Calculated properties

A substitutional In impurity adjacent to a substitutional Sb impurity in diamond cubic silicon (space group Fd$\bar{3}$m, no. 227) (charge 0, atom: Sb with 3 Si at 2.53 Å and 1 In at 2.74 Å, part of the defect) was studied in PBEsol ΔSCF on r2SCAN geometries (remark: such values missed their lab check, which had only other elements; one k-point can split like atoms by about 0.3 eV), where its Sb 3d XPS chemical shift vs. Sb on the Si site (q = +1) equals -0.67 eV.